compound, space group, case, theory, work function [eV]
orthorhombic YNi4Ru, Cmmm, (131) surface plane, DFT (r2SCAN), 4.20
trigonal Ni2GaSn2, P-3m1, "(0001) surface plane, non-spin-polarized", DFT (r2SCAN), 4.64
orthorhombic Nb3Co2NiSi3, Pnma, (011) surface plane, DFT (r2SCAN), 4.40
WMoC, P21/c, (11-2) surface, DFT (r2SCAN), 4.08
cubic Ni3InN, Pm-3m, "(310) surface plane, non-spin-polarized", DFT (r2SCAN), 4.57
orthorhombic TaRhTe2, Pmna, (010) surface plane, r2SCAN+rVV10, 4.60
Sc2CuAl3, R-3m, (02-21) surface, DFT (r2SCAN), 3.86
hexagonal Hg3Nb13N12, P-6m2, (0001) surface plane, DFT (r2SCAN), 4.47
hexagonal HfCo2, P63/mmc, (10-10) surface plane, DFT (r2SCAN), 3.77
Ti2NbN3, P4/nmm, (001) surface, DFT (r2SCAN), 2.83
hexagonal HfWN2, P63/mmc, (10-15) surface plane, DFT (r2SCAN), 4.02
BaPdAl, P213, (110) surface, DFT (r2SCAN), 2.24
monoclinic Lu2PtGe6, C2/m, (221) surface plane, DFT (r2SCAN), 4.28
trigonal Lu2Zr3C2O4, P-3m1, (0001) surface plane, DFT (r2SCAN), 3.64
monoclinic CaScHf3N5, C2/m, (100) surface plane, DFT (r2SCAN), 1.38
rhombohedral Zr5Si2C2N6, R-3m, (10-14) surface plane, DFT (r2SCAN), 3.32
tetragonal Ti3WGe4Sb4, P4/nmm, (001) surface plane, DFT (r2SCAN), 4.85
rhombohedral ScTa2N2, R-3m, (0001) surface plane, DFT (r2SCAN), 3.70
tetragonal NiCu6Ge, P4/mmm, "(112) surface plane, non-spin-polarized", DFT (r2SCAN), 4.83
HfNi, Pnma, "(310) surface, no spin", DFT (r2SCAN), 3.93
trigonal Li2Rh3Sn, P-3m1, (20-21) surface plane, r2SCAN+rVV10, 4.00
orthorhombic V3Co2B4, Immm, (170) surface plane, DFT (r2SCAN), 4.56
rhombohedral Mn3Co2As5, R-3m, (01-12) surface plane, DFT (r2SCAN), 4.85
TiTa4N5, P63/mmc, (10-12) surface, DFT (r2SCAN), 4.84